First-principles data

crystal & system & functional & remark & result \\
\hline
Li-substituted ZnTe (F-43m, 1.56% Li occupancy on the Zn site, 2.8×10²⁰ cm⁻³) & host at its undoped r2SCAN+rVV10 lattice constants, with regularly spaced neutral dopants & DFT-r2SCAN & the same calculation in HSE06 missed its lab check & Δm*_opt/m*_opt due to SOC (undoped host, rigid bands, same p) 6 % \\
GaAlAs2 (P-4m2) with S on 6.25% of the As sites (1.4×10²¹ cm⁻³) & ordered alloy, periodic array of neutral dopants, at the undoped r2SCAN lattice & DFT-r2SCAN & the same calculation in HSE06 missed its lab check & optical effective mass change with SOC relative to the value without SOC (undoped host, rigid bands, equal electron count) 0.0 % \\
2H-WSe2 (P63/mmc) with Zr on 4.17% of the W sites (6.7×10²⁰ cm⁻³) & bulk layered crystal, periodic array of neutral dopants, at the undoped r2SCAN+rVV10 lattice & r²SCAN on r²SCAN+rVV10 geometries & the same calculation in HSE06 missed its lab check & Δm*_opt/m*_opt due to SOC (undoped host, rigid bands, same p) 2 % \\